PBE gives Cd substituting for Ga in MgSc2Ga2 in P4/mbm (25% Cd) an average DOS within approximately ±0.4 eV of the Fermi level of 0.755 states/eV per atom.
PBEsol gives AlGaNAs in P3m1 an average DOS within approximately ±0.4 eV of the Fermi level of 0.150 states/eV per atom.